Calculations on LaSi5 [No. 71] with PBEsol yield a ΔEf of -0.27 eV/atom.
With optPBE-vdW, we obtain for VMo2ZrSi4 [No. 25] (remark: doubtful: it includes the strain energy of another functional's geometry) a ΔEf of -0.18 eV/atom.
With EV93, we obtain for Mg2CaH6 [No. 123] (in the SrMg2H6 lattice) a calculated Eg of 3.23 eV.
With PBEsol, we obtain for TlPN2 [No. 227] (in the CsPN2 lattice) a lowest optical phonon frequency at Γ (imaginary shown as negative) of -190.4 cm^-1.
Calculations on Pd7Co [No. 225] with HSE06 (remark: doubtful) yield a magnetization M of 0.61 μB/atom.
With HSEsol, we obtain for AuMoHf2 [No. 123] an atomic volume of 18.3 Å³/atom.
Calculations on Y2CuZnAs2O2 [P-4m2] (+0.8% biaxial strain in the (110) plane) with HSE06 yield an electronic density of states near the Fermi level (within about 0.2 eV) of 0.149 states/eV per atom, a total energy per atom referenced to zero strain of 1.083 meV atom⁻¹ and a direction-averaged in-plane stress σip (positive for tension) of 1.206 GPa.
With r2SCAN, we obtain for Li7O2Cl3 [No. 139] a calculated Eg of 5.79 eV.